Calculated properties

* monoclinic CuAl(112̄) on top of cubic C(110): r²SCAN+rVV10 with HSE06 band edges (remark: this method failed a lab check: a barrier's change between two metals on one substrate) electron barrier 4.23 eV, hole barrier 1.08 eV